DFT results

amorphous mixed oxide of indium, gallium and zinc in the atomic proportions 3:2:1, O atom (bonded to 2 In and 2 Zn at 1.98 to 2.15 Å), defect-free, quenched sample 5
functional: HSE06 on r2SCAN geometries
remark: such values missed their lab check; a learned potential made the glass
¹⁷O NMR quadrupolar coupling parameter C_Q: -1.88 MHz